Compound; Space group; Method; Spectral reflectance R(λ) at 450 nm [%]; Spectral reflectance R(λ) at 550 nm [%]; Spectral reflectance R(λ) at 633 nm [%]; Spectral reflectance R(λ) at 650 nm [%]
orthorhombic silver zirconium tin sulfide AgZrSnS4; Imma; r²SCAN; 30; 25; 28; 30
hexagonal CoNi6Cu2 intermetallic; P-6m2; r²SCAN; 63; 69; 69; 69
tetragonal Sr2Pt3Zn4In intermetallic; P-4m2; r²SCAN; 53; 63; 64; 63
tetragonal tantalum niobium selenide TaNbSe; P4/nmm; r2SCAN+rVV10; 40; 48; 52; 54
hexagonal YbMg2Cu9 intermetallic; P63/mmc; r²SCAN; 62; 70; 79; 80
tetragonal FeNi5Zn4 intermetallic; P4/mmm; r²SCAN; 50; 57; 62; 63
hexagonal lanthanum iridium phosphide LaIr2P; P6222; r²SCAN; 53; 54; 53; 52
orthorhombic yttrium indium telluride Y3InTe2; Immm; r2SCAN+rVV10; 34; 38; 39; 40
tetragonal zirconium copper germanide ZrCuGe2; P4/nmm; r²SCAN; 48; 56; 53; 53
LaNi4Sn2; I4/mcm; r²SCAN; 48; 45; 49; 50
orthorhombic Ti2GeSi; Amm2; r²SCAN; 43; 50; 52; 53
orthorhombic CaMg2Rh intermetallic; Cmcm; r²SCAN; 57; 61; 62; 63